Computed values

With PBEsol, we obtain for B at the coincidence interface of Cu(111) with Ru(0001) (one solute atom per 0.72 nm², matched at 13:12 surface cells, rotated by 16.1°, Ru strained by -2.7% and -2.7%) (remark: not checked against measurements; an idealized interface, with no sites tried inside the Ru) an E_seg,min (from a bulk Cu interstitial site, negative if bound) of -1.63 eV.